- MgCN2 (I-42d), (110) surface, 9.5 Å film: HSE minimum nearest-neighbour distance 1.187 Å
- Y2Sc3GaN6 (C2/m): HSE minimum nearest-neighbour distance 2.169 Å
- Mg2BN2Br (C2/c): HSE minimum nearest-neighbour distance 1.334 Å
- Pb5SnS6 (C2/m): r²SCAN minimum nearest-neighbour distance 2.930 Å
- Ga2Al2NP3 (Cm): HSE minimum nearest-neighbour distance 1.938 Å
- CaMgCu (P21/c): r²SCAN minimum nearest-neighbour distance 2.463 Å
- CaFeIrP2 (I-4m2), (100) face, 7.8 Å film: GGA-PBEsol (remark: doubtful: the cells may differ in a second way, such as a distortion that only some of them made, so their differences needn't come from the stated change) minimum nearest-neighbour distance 2.092 Å
- Pd3Au2AgSn6 (C2/m): r²SCAN minimum nearest-neighbour distance 2.729 Å
- Ti2CuAl (P21/m): r²SCAN minimum nearest-neighbour distance 2.506 Å
- RhAg2F8 (C2/m): GGA-PBEsol minimum nearest-neighbour distance 1.884 Å
- Y2Sc2AlN5 (C2/m): r²SCAN minimum nearest-neighbour distance 2.151 Å
- Y3GeTe2 (C2/m): r²SCAN minimum nearest-neighbour distance 2.884 Å